Simulation summary

crystal	symmetry	system	functional	remark	result
Sc3RuPt2	P4/mmm	(110)-oriented surface, 4.6 Å slab	PBEsol	doubtful	mean density of states in a window of roughly ±0.2 eV centred on EF 0.681 states/eV per atom
Sr2MgZn	R3m	(11-20) surface, 7.1 Å film	HSE06	-	mean density of states in a window of roughly ±0.2 eV centred on EF 0.733 states/eV per atom
Au3GeSb	P-1	(010)-oriented surface, 12.4 Å slab	HSE06	-	mean density of states in a window of roughly ±0.2 eV centred on EF 0.319 states/eV per atom
Ag5Al4	I4/mmm	(110)-oriented surface, 12.3 Å slab	PBEsol+D3(BJ)	doubtful	mean density of states in a window of roughly ±0.2 eV centred on EF 0.303 states/eV per atom
ScPo	P63/mmc	(11-20)-oriented surface, 6.0 Å slab	r2SCAN	-	mean density of states in a window of roughly ±0.2 eV centred on EF 0.811 states/eV per atom
GdRu2B2	Fddd	(001)-oriented surface, 7.3 Å slab	PBEsol	-	mean density of states in a window of roughly ±0.2 eV centred on EF 0.364 states/eV per atom; degree of spin polarisation around EF 2.82 %; largest on-site spin moment 6.955 μ_B
TaCo4Al5	P4/mmm	(101)-oriented surface, 8.3 Å slab	r2SCAN	-	mean density of states in a window of roughly ±0.2 eV centred on EF 0.616 states/eV per atom
ScAuAg	I4mm	-	r2SCAN	-	mean density of states in a window of roughly ±0.2 eV centred on EF 0.348 states/eV per atom; mean Fermi speed 5.760 10⁵ m/s
Mg3TiNi4	P4/mmm	(110)-oriented surface, 8.4 Å slab	HSE06	-	mean density of states in a window of roughly ±0.2 eV centred on EF 0.446 states/eV per atom
Sc5S2	C2/c	(001)-oriented surface, 12.4 Å slab	r2SCAN+D3(BJ)-ATM	-	mean density of states in a window of roughly ±0.2 eV centred on EF 1.091 states/eV per atom
Ca2RhZn3	-	(10-10) film, about 9 Å thick (on the ordered crystal's own axes), with Ba for the outermost Ca	HSE06	-	mean density of states in a window of roughly ±0.2 eV centred on EF 0.479 states/eV per atom
CaAu3Sn3	P21/m	(010)-oriented surface, 7.0 Å slab	LDA	-	mean density of states in a window of roughly ±0.2 eV centred on EF 0.318 states/eV per atom
HgP2	P63/mmc	(11-20) surface, 8.2 Å film	r2SCAN	doubtful	mean density of states in a window of roughly ±0.2 eV centred on EF 0.225 states/eV per atom
AgCu9	Cmmm	(100)-oriented surface, 3.6 Å slab	HSE06	doubtful: the k-mesh, or the interpolation on it, may be too coarse	mean density of states in a window of roughly ±0.2 eV centred on EF 0.329 states/eV per atom
NbNiAs	-	(100) film, about 9 Å thick, with Sb for the outermost As	HSE06	-	mean density of states in a window of roughly ±0.2 eV centred on EF 0.394 states/eV per atom
HfPd2Cu	I4/mmm	(100)-oriented surface, 7.9 Å slab	PBEsol	-	mean density of states in a window of roughly ±0.2 eV centred on EF 0.857 states/eV per atom